First-principles data

Q: What does r2SCAN meta-GGA give for Ba2LaTaO6 (space group C2/m)?
A: The electrons per atom (filled shells, Ta 5d) is 2.4, the band centre from the valence band top (filled shells, Ta 5d) is -2.96 eV, the electrons per atom (filled shells, O 2p) is 5.0 and the band centre from the valence band top (filled shells, O 2p) is -1.50 eV.